Simulation summary

| Formula | Symmetry | System | Method | Result |
|---|---|---|---|---|
| +2% strained H3C-Si-CH2-Si-H dimer structure | - | - | r2SCAN ΔSCF with a full core hole | Si 2p shift of the right atom 0.39 eV |
| CaHf2Pd2 | I4/mmm | - | r2SCAN | density 9.91 g/cm³; energy above competing phases -13 meV/atom; cohesive energy 5.21 eV/atom; states at Fermi level 0.56 per eV per atom |
| A15 Mo3Ge | - | (111) slab | r2SCAN | surface energy 2.86 J/m² |
| potassium hydrogen difluoride | Pnnm, No. 58 | (101) slab | r2SCAN+rVV10 | ionization potential 8.19 eV |